a-InGaZnO4 model prepared by cooling at 270 K/ps, O atom (bonded to 3 In and 1 Zn at 2.10 to 2.27 Å), quenched sample no. 1, free of defects; HSE06 on r2SCAN geometries (remark: such values missed their lab check; a learned potential made the glass); ¹⁷O QCC (C_Q) -3.46 MHz